Computed values

Crystal & Symmetry & Functional & Density [g/cm³] & Energy above competing phases [meV/atom] & Cohesive energy [eV/atom] \\
\hline
Li$_{12}$AgTi$_5$Si$_6$O$_{29}$ & Cmm2 & DFT-r2SCAN & 3.21 & 21 & 5.73 \\